CH3C(O)O_ads on molybdenum (321) by rev-vdW-DF2 => closest O(ads)–Mo(surf) contact 2.08 angstrom, longest C-H bond length in the adsorbate 1.10 angstrom, r(C–C) within the adsorbate 1.50 angstrom, longest C-O bond length in the adsorbate 1.28 angstrom